Calculated properties

HfZrO4 (space group Pc), (010) surface, 15.7 Å film | GGA-PBEsol | surface energy 1.51 J/m²
AlTaO4 (001) surface (space group #13), 9.8 Å thick film | SCAN (remark: doubtful: it includes the strain energy of another functional's geometry) | surface energy 1.72 J/m²
trirutile Li2TiF6 (001) surface, 4.5 Å thick film | PET-MAD-S 1.6+D3(BJ) (machine-learned potential) | surface energy 0.50 J/m²
CuPt-ordered InAs0.5Sb0.5 (11-20) surface, 8.9 Å thick film | GGA-PBE (remark: doubtful: it includes the strain energy of another functional's geometry) | surface energy 0.35 J/m²
LaAu2Sn (110) surface (space group #225), 7.7 Å thick film | MACE-MPA-0 (machine-learned potential) | surface energy 0.68 J/m²
KSbS2 (space group C2/c), (001) surface, 14.6 Å film | r2SCAN meta-GGA | surface energy 0.17 J/m²
RuCuAl4 (space group I422), (100) surface, 5.9 Å film | r2SCAN meta-GGA | surface energy 1.80 J/m²
In2GaAs2Sb (010) surface (space group #44), 6.4 Å thick film | WC (remark: doubtful: it includes the strain energy of another functional's geometry) | surface energy 0.59 J/m²
TiGe2O6 (001) surface (space group #5), 11.7 Å thick film | revTPSS (remark: doubtful: it includes the strain energy of another functional's geometry) | surface energy 0.36 J/m²
Ga2BAsSb2 (100) surface (space group #44), 4.0 Å thick film | r2SCAN meta-GGA (remark: doubtful: it includes the strain energy of another functional's geometry) | surface energy 0.40 J/m²
bcc Fe (111) surface, 8.9 Å thick film | WC (remark: doubtful: it includes the strain energy of another functional's geometry) | surface energy 3.20 J/m²; vs experimental value: Fe (α (bcc), Im-3m): mean surface energy = 2.2 J/m²
CdHgSSe (11-20) surface (space group #160), 4.2 Å thick film | GGA-PBE | surface energy 0.25 J/m²
InGaNAs (11-20) surface (space group #156), 5.6 Å thick film | DFT-LDA (remark: doubtful: it includes the strain energy of another functional's geometry) | surface energy 0.82 J/m²
In4AlP3Sb2 (010) surface (space group #160), 8.6 Å thick film | GGA-PBE (remark: doubtful: it includes the strain energy of another functional's geometry) | surface energy 0.46 J/m²
argutite (GeO2), (001) surface, 7.2 Å thick film | r2SCAN meta-GGA | surface energy 2.45 J/m²
InS (010) surface (space group #58), 21.4 Å thick film | r2SCAN meta-GGA (remark: doubtful: it includes the strain energy of another functional's geometry) | surface energy 0.98 J/m²